DFT results

bare (100) face of TiN, reaction Ru(cymene)(chd) → Ru(cymene)* + chd* (Ru(cymene)(chd) = (1,3-cyclohexadiene)(p-cymene)ruthenium) at a full inhibitor layer of bis(dimethylamino)dimethylsilane (bound by SiMe2(NMe2)2 → SiC4H12N* + C2H6N*; 1.1 per nm²), A = 1.78 nm², P = 10 Pa | transition-state theory on r2SCAN+rVV10 (remark: not checked against measurements; a spectator ligand has slipped on or left its metal; an unconfirmed saddle; other bonds change too; with estimated vibrations) | log kb (base 10, backward reaction, s⁻¹) at 250 °C 0.7
clean Ru(0001) surface, reaction Ru(cymene)(chd) → C16H21Ru* + H* (by C-H scission; Ru(cymene)(chd) = (1,3-cyclohexadiene)(p-cymene)ruthenium) at a full inhibitor layer of bis(dimethylamino)dimethylsilane (bound by SiMe2(NMe2)2 → SiC6H17N2* + ½ H2; 1.9 per nm²), less one molecule per cell,, A = 1.57 nm², P = 10 Pa | transition-state theory on optB88-vdW//r2SCAN+rVV10 (remark: not checked against measurements; a spectator ligand has slipped on or left its metal; from a constrained structure, not a true saddle; the top may be a constrained point on the way into the layer; with estimated vibrations) | log kb (base 10, backward reaction, s⁻¹) at 250 °C -0.8